First-principles data

At the HSE06 on r2SCAN geometries level, a Ga atom (bonded to 4 O; 3.13 Å from the defect) at an O vacancy (charge +2; the missing O was bonded to 3 Ga; nearest metals Ga at 1.9 Å, Ga at 2.2 Å, Ga at 2.6 Å, In at 2.8 Å and Ga at 3.1 Å) in amorphous oxide of In and Ga in the atomic ratio 1:2 (remark: such values missed their lab check; a learned potential made the glass; includes a lasting rearrangement of the glass) shows a ⁷¹Ga QCC (C_Q) of 26.0 MHz.
According to r2SCAN with semicore states, a Ga atom (bonded to 5 O at 1.84 to 1.98 Å) in amorphous Ga₂O₃ (defect-free, quenched sample 7) (remark: such values missed their lab check; a learned potential made the glass) has a ⁷¹Ga QCC (C_Q) of -18.4 MHz.
According to LAK on r2SCAN geometries, a Ga atom (bonded to 4 O; 3.31 Å from the defect) at an O vacancy holding two H (charge 0; as two H on metals; the missing O was bonded to 4 In; nearest metals In at 2.1 Å, In at 2.2 Å, In at 2.4 Å, In at 2.6 Å and In at 3.8 Å) in amorphous In-Ga-Zn-O (In:Ga:Zn = 3:1:1) (remark: such values missed their lab check; a learned potential made the glass; the structure isn't a minimum in HSE06; the sign means little, as η is near 1) has a ⁷¹Ga QCC (C_Q) of 12.9 MHz.
According to LAK on r2SCAN geometries, a Ga atom (bonded to 5 O at 1.88 to 2.13 Å) in amorphous oxide of In and Ga in the atomic ratio 1:5 (defect-free, quenched sample 8) (remark: such values missed their lab check; a learned potential made the glass) has a ⁷¹Ga QCC (C_Q) of 13.6 MHz.